DFT results

Compound; Space group; Method; Average bond length from La to its 12 closest atoms [Å]
CaLa7Zn2; Amm2; DFT-r2SCAN; 3.673